planar-constrained hexagonal h-Al₀.₆₇Sc₀.₃₃N with 16.7% of the cations replaced by Y, clamped to the wurtzite phase's (0001) plane at 0% biaxial strain, one quasi-random Al24Sc16Y8N48 cell by HSE06 on r2SCAN+rVV10 geometries (remark: not checked against measurements) → VBM relative to the wurtzite film's VBM (anion-aligned) 1.15 eV, lowest unoccupied eigenvalue with the wurtzite film's set to zero (anion alignment) -0.78 eV
GaN, layered hexagonal, buckling suppressed by constraint, cation-site dopants Zn (8.33%) and Ti (8.33%), clamped to the wurtzite phase's (0001) plane at -2% biaxial strain, one quasi-random Ga40Zn4Ti4N48 cell by HSE06 on r2SCAN+rVV10 geometries (remark: not checked against measurements) → VBM relative to the wurtzite film's VBM (anion-aligned) 0.03 eV, lowest unoccupied eigenvalue with the wurtzite film's set to zero (anion alignment) 0.34 eV
AlN, layered hexagonal, buckling suppressed by constraint, cation-site dopants Ca (8.33%) and Hf (8.33%), clamped to the wurtzite phase's (0001) plane at +2% biaxial strain, one quasi-random Al40Ca4Hf4N48 cell by HSE06 on r2SCAN+rVV10 geometries (remark: not checked against measurements) → VBM relative to the wurtzite film's VBM (anion-aligned) 0.79 eV, lowest unoccupied eigenvalue with the wurtzite film's set to zero (anion alignment) 0.01 eV
AlN, layered hexagonal, buckling suppressed by constraint, cation-site dopants Zn (16.7%) and Si (16.7%), clamped to the wurtzite phase's (0001) plane at 0% biaxial strain, one quasi-random Al32Zn8Si8N48 cell by HSE06 on r2SCAN+rVV10 geometries (remark: not checked against measurements) → VBM relative to the wurtzite film's VBM (anion-aligned) 0.47 eV, lowest unoccupied eigenvalue with the wurtzite film's set to zero (anion alignment) 0.46 eV
planar-constrained hexagonal h-ZnO with 8.33% of the cations replaced by Ca, clamped to the wurtzite phase's (0001) plane at +3% biaxial strain, one quasi-random Zn44Ca4O48 cell by HSE06 on r2SCAN+rVV10 geometries (remark: not checked against measurements) → VBM relative to the wurtzite film's VBM (anion-aligned) 0.05 eV, lowest unoccupied eigenvalue with the wurtzite film's set to zero (anion alignment) 0.34 eV